DFT results

crystal & space group & system & theory & result \\
\hline
CaFeOSe & Pnma & temperature: 300 & Boltzmann equation in the hybrid HSE06 & average phonon linewidth-to-frequency ratio at 300 K from the Boltzmann transport equation with HSE06 1.56 %; off-diagonal share of the lattice thermal conductivity at 300 K in an HSE06 BTE calculation 3.28 % \\
Sc2SiTe & I41/amd & temperature: 300, grain: 20 & Boltzmann equation in the hybrid HSE06 & average phonon linewidth-to-frequency ratio at 300 K from the Boltzmann transport equation with HSE06 1.23 %; off-diagonal share of the lattice thermal conductivity at 300 K in an HSE06 BTE calculation 1.70 % \\
Ag$_{3}$MgF$_{6}$ & No. 14 & temperature: 300 & Boltzmann equation in the hybrid HSE06 & average phonon linewidth-to-frequency ratio at 300 K from the Boltzmann transport equation with HSE06 11.36 % \\
Gd3CuO6 & P-1 & temperature: 300 & Boltzmann equation in the hybrid HSE06 & average phonon linewidth-to-frequency ratio at 300 K from the Boltzmann transport equation with HSE06 2.73 %; off-diagonal share of the lattice thermal conductivity at 300 K in an HSE06 BTE calculation 14.01 % \\
Cs$_{2}$ZrSe$_{3}$ & No. 63 & - & Boltzmann equation in the hybrid HSE06 & average phonon linewidth-to-frequency ratio at 300 K from the Boltzmann transport equation with HSE06 13.32 % \\
Tl2SnO3 & Pnma & temperature: 300 & Boltzmann equation in the hybrid HSE06 & average phonon linewidth-to-frequency ratio at 300 K from the Boltzmann transport equation with HSE06 9.48 % \\